Ti_Co at the Σ9 (221)[1-10] STGB in fluorite-structured CoSi2, area per solute atom of 1.27 nm² by DFT (PBEsol) (remark: not checked against measurements; the solute relaxes over 1 Å off that site) => segregation energy from its most stable form, off the lattice sites beside an empty Co site, in bulk CoSi2 (negative if bound) (most stable site) -2.19 eV